{"compound": "Cd4SeTe3", "space_group": "Cmmm", "system": "using the Ca4SeTe3 cell parameters", "method": "r²SCAN", "mean nearest-neighbour distance [angstrom]": 3.103, "⟨dNN⟩ (Cd site, 6-fold coordination) [angstrom]": 3.137}
{"compound": "Mo4Ta", "space_group": "I4/m", "system": "under biaxial strain of +3.6% in the (001) plane", "method": "HSEsol", "lowest ω_opt(Γ) (< 0 if imaginary) [cm^-1]": 146.5}